Simulation summary

AlLaSrSiO₆ (space group F4̄3m), temperature: 600, mass of: Sr, mass: 138.9 | Boltzmann equation in r2SCAN, with Sr's mass set to 138.9 | off-diagonal share of the phonon thermal conductivity at 600 K from r2SCAN Boltzmann transport with one atomic species assigned a different mass 14.00 % | four-phonon contribution to the total scattering rate of heat-carrying phonons at 600 K with one element's mass modified (BTE, r2SCAN) 9.0 % | Λ_50 at 600 K (phonon BTE, r2SCAN, mass of one element changed) 10.9 nm | κ_L along a at 600 K (BTE, r2SCAN, one element's mass modified) 6.90 W m⁻¹ K⁻¹ | κ_l,b (600 K, BTE, r2SCAN, mass substitution on one element) 6.90 W m⁻¹ K⁻¹ | r²SCAN Boltzmann transport lattice thermal conductivity κ_lat along c at 600 K with an artificial mass for one element 6.90 W m⁻¹ K⁻¹